Computed values

gas-phase dissociation RuCp(SiH3)(CO) → RuCp(CO) + SiH3
functional: ωB97M-V//ωB97X-D3(BJ)
remark: not checked against measurements
bond dissociation energy at 0 K: 3.47 eV

a free-standing (100) film of 4 cation layers cut from rutile (P42/mnm) SnO2, bare
functional: one-shot HSE06 on r2SCAN+rVV10 orbitals and geometries
remark: not checked against measurements; a one-shot gap may be too wide; the k-mesh can miss a band edge
depth of the conduction band minimum below the vacuum level, averaged over both faces: 6.03 eV
theoretical bandgap energy (counting any surface states): 3.2 eV

CH<sub>3</sub>CN* on Al/Co-terminated CoAl(110)
functional: RPBE//rev-vdW-DF2
remark: the same calculation in rev-vdW-DF2 missed its lab check
binding energy to the surface (negative if bound): -1.17 eV
formation energy taking CH<sub>4</sub>(g), NH<sub>3</sub>(g) and H<sub>2</sub>(g) as reference states: 2.32 eV

MeSH adsorbed on Co(0001), with a full layer of H in fcc hollows, not dissociated, surface concentration 1.19E14 cm-2
functional: r2SCAN+rVV10
shortest non-bonded adsorbate S to surface Co distance: 3.56 Å
largest change in C-H bond length on adsorption: 0.003 Å
largest change in S-C bond length on adsorption: -0.002 Å
largest change in S-H bond length on adsorption: 0.001 Å

Si, As<sub>i</sub> defect, net magnetization 0 μB (q = +1), 1 μB (q = 0)
functional: r²SCAN
remark: such values missed their lab check
energy released on relaxing charge state +1 from the equilibrium geometry of charge state 0 to its own: 0.24 eV
energy released on relaxing charge state 0 from the equilibrium geometry of charge state +1 to its own: 0.28 eV

amorphous HfO2 between W(110) electrodes, Hf atom (bonded to 6 O at 2.04 to 2.25 Å; 3.1 Å into the amorphous HfO2 from the electrode's outer plane) in a stack
functional: PBEsol ΔSCF on r2SCAN geometries
remark: atoms' shifts narrowly missed their lab check; one small model of the interface; the stack has a lower, rebuilt form; a final state screened by an electron from the metal, up to 1 eV under the poorly screened one; the oxide's binding energies are probably too high
Hf 4f core-level shift relative to the free HfF<sub>4</sub> molecule (solid BE from E<sub>F</sub>, molecular BE from E<sub>vac</sub>): -8.68 eV

V_Rh migration along the CsCl-type RhAl Σ3(111)[1-10] STGB
functional: RPBE
remark: not checked against measurements
E<sub>segr</sub> vs the same defect in bulk RhAl (<0 = bound): -0.15 eV

the aqueous cleavage of the Si-O bond of Si(C2H5)(OH)2-OSiH3 (a cluster model of a low-k film or a silane's monolayer) by water (helped by H3PO4), 3 further explicit waters, etchant at 1 mol/L, associative path
functional: PBE0-D3(BJ)/SMD//B3LYP-D4
remark: this method missed its lab check
complexation free energy at 25 °C (reactant complex minus separated reactants): 12.3 kJ mol⁻¹
free energy of the Si–O bond-forming transition state TS1 relative to the isolated reactants at 25 °C: 77.4 kJ mol⁻¹
Gibbs free energy of the intermediate (adduct) relative to the separated reactants at 25 °C: 73.0 kJ mol⁻¹
Gibbs free energy ΔG at 25 °C of the second transition state, involving cleavage of the Si–O bond and 2 hydrogen transfers, referenced to infinitely separated reactants: 95.1 kJ mol⁻¹
relative Gibbs energy of the post-reaction complex (25 °C, separated reactants as zero): 34.5 kJ mol⁻¹

orthorhombic HfO<sub>2</sub> (Pca2<sub>1</sub>, #29), (H<sub>i</sub> + V<sub>Hf</sub>) complex, charge -3, C1 symmetry, local vibrational mode: the highest of 2, mainly a stretch of O-H
functional: RPBE at r2SCAN's lattice
harmonic vibrational frequency: 3653 cm-1

beta-N<sub>4</sub>Si<sub>3</sub>, Se<sub>N</sub> defect, N site, CN = 3 (Si), d<sub>avg</sub> = 1.74 Å, M = 0 μB (q = -1), 1 μB (q = -2), metastable at q = -1
functional: HSE
remark: it has rearranged away from the named sites; one charge is never the lowest (negative U); such values missed their lab check
energy released on relaxing charge state -1 from the equilibrium geometry of charge state -2 to its own: 1.05 eV
HR factor, q = -1, starting at the q = -2 geometry: 42
ħΩ (charge -1, -1/-2 configuration coordinate): 21 meV
energy released on relaxing charge state -2 from the equilibrium geometry of charge state -1 to its own: 1.19 eV
HR factor, q = -2, starting at the q = -1 geometry: 44
ħΩ (charge -2, -1/-2 configuration coordinate): 23 meV

dissociative electron attachment to gas-phase Mg(SiH<sub>3</sub>)<sub>2</sub> producing Mg(SiH<sub>3</sub>)⁻ and SiH<sub>3</sub>
functional: r2SCAN-D4//ωB97X-D3(BJ)
remark: not checked against measurements
0 K thermochemical threshold energy: 1.19 eV

wurtzite AlN with As on 8.33% of the anion sites, stress-free, Al48N44As4 cell
functional: HSE
clamped static relative permittivity perpendicular to the c axis: 8.59
ε<sub>zz</sub> (static, z ∥ c) at constant strain: 10.78

hexagonal AlHfPt (P-62m, #189), r2SCAN-optimized geometry
functional: PBEsol + Boltzmann transport with a constant mean free path
remark: not checked against measurements
orbital MR (B ⊥ I, Bλ = 100 T nm, three-axis average): 0.97 %
orbital MR (B ⊥ I, Bλ = 1000 T nm, three-axis average): 30 %
orbital LMR at B × MFP = 100 T nm (mean of three axes): 0.45 %
orbital LMR at B × MFP = 1000 T nm (mean of three axes): 12 %

gaseous MoCp2, name: bis(cyclopentadienyl)molybdenum
functional: ωB97M-V without VV10//ωB97X-D3(BJ)
permanent electric dipole moment: 0.01 D

gaseous GaF2Br, name: bromodifluorogallium
functional: ωB97M-V without VV10//ωB97X-D3(BJ)
permanent electric dipole moment: 1.54 D

gas-phase reaction Zn(OEt)2 → Zn(OEt) + OEt
functional: a collision-limit estimate on ωB97M(2)//PBE0-D3(BJ)
remark: not checked against measurements
maximum possible log10 k∞ at 200 °C, k∞ in s⁻¹: -19.0
maximum possible log10 k∞ at 300 °C, k∞ in s⁻¹: -12.2
maximum possible log10 k∞ at 400 °C, k∞ in s⁻¹: -7.3

Si-terminated PtSi(011) surface with one Si atom at 5.1 Å depth replaced by Zn, b < a < c setting
functional: RPBE on rescaled rev-vdW-DF2 geometries
remark: the same calculation in rev-vdW-DF2 missed its lab check on pure metals
substitution energy of Zn for Si relative to bulk Zn and bulk Si: -0.07 eV

electron-impact fragmentation of GeHCl<sub>2</sub> gas into the cation GeHCl⁺ and the atomic anion Cl⁻
functional: ωB97M-V//ωB97X-D3(BJ)
remark: not checked against measurements
0 K thermochemical threshold energy: 8.31 eV

gas-phase reaction Si(NEtMe)(OMe)3 → Si(NEtMe)(OMe)2 + OMe
functional: a collision-limit estimate on r2SCAN-D4//PBE0-D3(BJ)
remark: not checked against measurements
maximum possible log10 k∞ at 200 °C, k∞ in s⁻¹: -32.7
maximum possible log10 k∞ at 300 °C, k∞ in s⁻¹: -23.6
maximum possible log10 k∞ at 400 °C, k∞ in s⁻¹: -17.2

transfer of one hydrogen atom from CH<sub>3</sub>CH<sub>2</sub>OH* to the surface, leaving CH<sub>2</sub>CH<sub>2</sub>OH*, on Ru(0001) initially covered with 1.9 EtCp groups/nm², lateral cell area: 1.59 nm²
functional: r2SCAN+rVV10//rev-vdW-DF2
remark: the same calculation in rev-vdW-DF2 missed its lab check on clean surfaces' barriers
activation barrier relative to the adsorbed reactant: 0.84 eV
reverse reaction barrier with respect to separately adsorbed products: 1.13 eV

an O vacancy near the interface of amorphous SiO2 on amorphous InGaZnO4 (model 2), 1.2 Å into the amorphous InGaZnO4 from interface 1, total charge +2, reaction: H in the O vacancy + H on a nearby anion → the vacancy + H2
functional: r²SCAN
remark: one path at one site in one model; not checked against measurements
activation energy for the reverse reaction, E<sub>a</sub>,r: 0.17 eV

alpha-Al<sub>2</sub>O<sub>3</sub> (R-3c, #167), N<sub>i</sub> defect
functional: r²SCAN
remark: the spin is unsure; a lower state may be missing; the guest may have taken a host atom's site
unpaired electron number in the q = -3 state: 0.0

a-SiO<sub>2</sub> surface with OH coverage of 4.1 nm⁻², etch step (*O)3SiF + HF(g) + iPrOH(g) → (*O)2SiF2 + *OH + CH3(CH(CH3)(OH))(g) (HF breaking the Si-O back bond, with iPrOH as the proton's relay), attack on the 1.61 Å bond of the Si with pre-reaction bonds to F (1.58 Å) and O (1.60, 1.61, 1.63 Å), in a cell of 1.45 nm²
functional: RPBE//r2SCAN+rVV10
remark: r2SCAN+rVV10 missed its lab check on barriers; one patch of a glass that a learned potential made; one site of one small amorphous model; the reference surface relaxed to a lower form; the surface is metastable, as it has a lower form
E<sub>act</sub> (adsorbed reactants → TS): 0.96 eV
E(TS) − E(separated reactants): 0.75 eV
E<sub>a</sub>,rev (from adsorbed products): 2.23 eV

SiN(CH<sub>3</sub>)<sub>2</sub> adsorbate on the Si termination of TiSi(210) (axis convention b < c < a)
functional: rev-vdW-DF2
net charge of the adsorbed species by Bader analysis: -0.33 e
ΔΦ upon adsorption (1 adsorbate per 0.97 nm²): -0.55 eV
highest unscaled harmonic adsorbate frequency ω<sub>max</sub>: 3026 cm-1